r2SCAN run on Cs2Rb5Au3O2 (I4/mmm) finished: conduction-band density-of-states effective mass = 1.7 m₀, effective density of states at the conduction band edge at 300 K = 5.8e+19 cm^-3, energy separation to the next conduction band = 0.38 eV, effective mass of a hole (m*_h) = 1.7 m₀, density of states effective mass of holes = 6.4 m₀, effective valence band density of states (300 K) = 4e+20 cm^-3